formula; symmetry; system; method; remark; result
Sr4MgZn3Ge4; C2/m; -; PET-OMat-S (machine-learned potential); -; incompressibility 38 GPa
tetragonal rubidium cadmium titanium oxide (Rb2CdTiO4); I-4, no. 82; lattice parameters set to K2CdTiO4 values; DD-r2SCANH; -; calculated VBM–CBM gap 6.32 eV
tetragonal magnesium cobalt oxide (MgCoO2); P4/mmm, no. 123; -; hybrid DFT (HSE06); not the ground state; largest single-site spin moment (m_max) 2.722 Bohr magnetons
orthorhombic Pd4AuCuSn2 intermetallic; Pmmm, no. 47; (001) plane strained biaxially by -4.5%, remaining dimensions unchanged; DFT (r2SCAN); -; lowest ω_opt(Γ) (< 0 if imaginary) 68.58 cm⁻¹
HfN; P63/mmc; -2.25% uniaxial strain along [0001]; r2SCAN+rVV10; doubtful; average band velocity magnitude at EF 5.238 10⁵ m/s
rhombohedral Hg7S2Se2Te3; R3m, no. 160; -; Stillinger-Weber (force field); -; "Hill shear modulus 16.34 GPa; Young's modulus (Voigt–Reuss–Hill average) 44.16 GPa; stiffness matrix element C11 70.84 GPa; stiffness matrix element C12 38.19 GPa; stiffness matrix element C13 36.80 GPa; stiffness matrix element C33 79.43 GPa"
tetragonal CuAlSiO4; I-4, no. 82; -; DFT (PBEsol); without LO-TO splitting; ω_max(Γ) 924 cm⁻¹
cubic TiMn2Ga intermetallic; Fm-3m, no. 225; lattice parameters set to TiRu2Ga values; DFT (PBEsol); doubtful; incompressibility 113 GPa
AgTlVF6; F-43m; -1.5% biaxial strain in the (111) plane; PET-OMat-S (machine-learned potential); -; mean atomic volume 18.1 Å³/atom
orthorhombic sodium thallium indium bromide (Na2TlInBr4); Imma, no. 74; -; hybrid DFT (HSE06); -; calculated VBM–CBM gap 3.21 eV
rock-salt vanadium(III) nitride; Fm-3m, no. 225; under an applied pressure of 8 GPa; rSCAN; -; "electronic density of states near the Fermi level (within about 0.2 eV) 0.777 states/eV per atom; average band velocity magnitude at EF 4.613 10⁵ m/s"
orthorhombic magnesium palladium oxide (Mg2PdO3); Immm, no. 71; -; DFT (PBEsol); doubtful: a missing or small moment may come from starting with too little spin, or none; electronic density of states near the Fermi level (within about 0.4 eV) 0.487 states/eV per atom